Crystal & Space group & Case & Theory & Result \\
\hline
BiOI & - & sheet, +1% uniaxial strain along a shortest lattice vector & RPBE & EA 4.43 eV \\
Ba2SrZr3O9 & Pmm2 & - & DFT (r2SCAN) & electron effective mass m* 0.52 m_0 \\